First-principles data

Within PBEsol, NiPdIn4 (P4/mmm) is found to have a ρ_0 × λ (∥ c) of 10.72 10⁻¹⁶ Ω m².
Within PBEsol, MgCd4O5 (I4/m) (-2% equibiaxial strain in (100)) is found to have a density of states N(E) averaged over approximately E_F ± 0.2 eV of 0.090 states/eV per atom and an average in-plane normal stress (+ tensile, − compressive) of -4.636 GPa.
In3GaPAs3 (Amm2) was studied in PBEsol (remark: without LO-TO splitting), where its highest phonon wavenumber at q = 0 (without LO–TO splitting) equals 295 cm⁻¹.
InAlSb2 (P3m1) (-2.25% equibiaxial strain in (0001)) was studied in r²SCAN (remark: without LO-TO splitting), where its highest phonon wavenumber at q = 0 (without LO–TO splitting) equals 316 cm⁻¹.
Rb2PbZnF6 (Fm-3m) was studied in PBEsol, where its bulk modulus B equals 60 GPa.
Within r²SCAN, MoRh (P-6m2) (on the lattice of RuRh) is found to have a theoretical E_g of 0.0 eV. As measured, unstrained MoRh (phase not stated) has a band gap of 0 eV (a metal, no gap).
Within PET-OMat-S (machine-learned potential), YScPt (P4/nmm) (remark: doubtful: the cell is unstable against strain in DFT) is found to have a VRH shear modulus G of 10.71 GPa, an isotropic Young's modulus in the Voigt–Reuss–Hill (VRH) scheme of 30.78 GPa, an elastic modulus C11 of 84.63 GPa, an elastic modulus C12 of 77.33 GPa, an elastic modulus C13 of 68.74 GPa and an elastic modulus C33 of 146.6 GPa.
Within r²SCAN, Nb5Mo (Cmmm) (-2.4% axial strain in the [010] direction) is found to have a longest Mo bond length in the first coordination shell of 2.876 Å and a ⟨ε_⊥⟩ of 0.699 %.